Formula, System, Functional, Remark, E_el(quintet) − E_el(triplet) [eV]
gaseous Mo(allyl)(CO)⁻, "triplet, anion of: (allyl)(carbonyl)molybdenum", B2GP-PLYP-D3(BJ)//ωB97X-D3(BJ), a ground state's spin is unsure; spin-contaminated, 0.23
gaseous VS⁻, "triplet, anion of: vanadium monosulfide", r2SCAN-D4//ωB97X-D3(BJ), a ground state's spin is unsure, -0.09
gaseous RuCl2(OH)⁺, "triplet, cation of: dichloro(hydroxo)ruthenium", r2SCAN-D4//ωB97X-D3(BJ), -, 0.27
gaseous Co(acac)2⁻, "triplet, anion of: bis(acetylacetonato)cobalt", ωB97M-V//ωB97X-D3(BJ), a ground state's spin is unsure, 0.12
gaseous Mo(EtCp)(CO)⁻, "triplet, anion of: carbonyl(ethylcyclopentadienyl)molybdenum", ωB97M-V//ωB97X-D3(BJ), a ground state's spin is unsure, -0.08
gaseous Mo(O)Et⁻, "triplet, anion of: ethyloxomolybdenum", B2GP-PLYP-D3(BJ)//ωB97X-D3(BJ), a ground state's spin is unsure; spin-contaminated, 0.09
gaseous WHF2⁻, "triplet, anion of: difluorohydridotungsten", B2GP-PLYP-D3(BJ)//ωB97X-D3(BJ), a ground state's spin is unsure, 0.23
gaseous MoOBr⁻, "triplet, anion of: bromooxomolybdenum", B2GP-PLYP-D3(BJ)//ωB97X-D3(BJ), a ground state's spin is unsure, 0.15
gaseous CrCp2, name: bis(cyclopentadienyl)chromium, r2SCAN-D4//ωB97X-D3(BJ), -, 0.50
gaseous IrCl(NH2)⁺, "triplet, cation of: amidochloroiridium", PBE0-D3(BJ)//ωB97X-D3(BJ), -, 0.45
gaseous WCpH2⁻, "triplet, anion of: (cyclopentadienyl)dihydridotungsten", r2SCAN-D4//ωB97X-D3(BJ), -, 0.11
gaseous RuClBr2⁺, "triplet, cation of: dibromochlororuthenium", PBE0-D3(BJ)//ωB97X-D3(BJ), a ground state's spin is unsure, 0.03
gaseous NbFCl⁻, "triplet, anion of: chlorofluoroniobium", B2GP-PLYP-D3(BJ)//ωB97X-D3(BJ), a ground state's spin is unsure, 0.31
gaseous Mn(CO)2⁻, "triplet, anion of: dicarbonylmanganese", PBE0-D3(BJ)//ωB97X-D3(BJ), "the quintet is spin-contaminated, so the true gap may differ much; a ground state's spin is unsure", 0.00
gaseous ReOBr, name: bromooxorhenium, r2SCAN-D4//ωB97X-D3(BJ), -, 0.24
gaseous Mo(MeCp)⁺, "triplet, cation of: (methylcyclopentadienyl)molybdenum", PBE0-D3(BJ)//ωB97X-D3(BJ), -, 0.21